DFT results

Ag3Zn7Ga2 [P2/m] / r2SCAN / occupation n_4p per Ga atom: 2.9 / occupied Ga 4p band center relative to the Fermi level: -3.65 eV
Tl3HoAs2O6 [P-3m1] / r2SCAN / occupation n_6s per Tl atom: 1.9 / centroid of the occupied Tl 6s PDOS (E_VBM = 0): -3.66 eV / occupation n_6p per Tl atom: 0.6 / centroid of the occupied Tl 6p PDOS (E_VBM = 0): -3.01 eV / occupation n_5d per Ho atom: 1.3 / centroid of the occupied Ho 5d PDOS (E_VBM = 0): -4.07 eV
Rb6U2Mo4O21 [P-1] / r2SCAN / occupation n_4d per Mo atom: 3.4 / centroid of the occupied Mo 4d PDOS (E_VBM = 0): -3.74 eV / occupation n_2p per O atom: 4.7 / centroid of the occupied O 2p PDOS (E_VBM = 0): -2.06 eV
Ag7Au3Sb [P3m1] / r2SCAN / occupation n_5p per Sb atom: 3.7 / occupied Sb 5p band center relative to the Fermi level: -4.10 eV
Pb3Zn3PoO6(PO4)2 [P321] / r2SCAN / occupation n_3p per P atom: 1.0 / centroid of the occupied P 3p PDOS (E_VBM = 0): -4.98 eV / occupation n_6p per Po atom: 1.3 / centroid of the occupied Po 6p PDOS (E_VBM = 0): -4.60 eV / occupation n_2p per O atom: 5.1 / centroid of the occupied O 2p PDOS (E_VBM = 0): -2.51 eV
Cs3Au3Bi2 [R-3m] / r2SCAN+rVV10 / occupation n_5p per Cs atom: 6.0 / centroid of the occupied Cs 5p PDOS (E_VBM = 0): -9.40 eV / occupation n_5d per Au atom: 9.8 / centroid of the occupied Au 5d PDOS (E_VBM = 0): -3.34 eV / occupation n_6s per Bi atom: 1.8 / centroid of the occupied Bi 6s PDOS (E_VBM = 0): -10.39 eV
NaCaUCl6 [P-31c] / r2SCAN+U / occupation n_6d per U atom: 1.6 / occupation n_5f per U atom: 3.2 / centroid of the occupied U 5f PDOS (E_VBM = 0): -0.07 eV / occupation n_3p per Cl atom: 5.6 / centroid of the occupied Cl 3p PDOS (E_VBM = 0): -4.09 eV
IrAl3 [Cmcm] / r2SCAN / occupation n_5d per Ir atom: 8.2 / occupied Ir 5d band center relative to the Fermi level: -3.91 eV / occupation n_3p per Al atom: 2.1 / occupied Al 3p band center relative to the Fermi level: -4.68 eV
RbKSi2O5 [P21/c] / r2SCAN / occupation n_2p per O atom: 5.2 / centroid of the occupied O 2p PDOS (E_VBM = 0): -2.31 eV
InSnS3 [P-31m] / r2SCAN+rVV10 / occupation n_3p per S atom: 4.5 / centroid of the occupied S 3p PDOS (E_VBM = 0): -2.59 eV
RuSn [Pm-3m] / r2SCAN / occupation n_4d per Ru atom: 7.7 / occupied Ru 4d band center relative to the Fermi level: -2.74 eV / occupation n_5s per Sn atom: 1.2 / occupied Sn 5s band center relative to the Fermi level: -8.99 eV / occupation n_5p per Sn atom: 2.4 / occupied Sn 5p band center relative to the Fermi level: -4.93 eV
RbKPdAs [Ama2] / r2SCAN+rVV10 / occupation n_4p per Rb atom: 6.0 / occupied Rb 4p band center relative to the Fermi level: -12.13 eV / occupation n_3p per K atom: 6.0 / occupied K 3p band center relative to the Fermi level: -14.99 eV / occupation n_4d per Pd atom: 9.4 / occupied Pd 4d band center relative to the Fermi level: -2.32 eV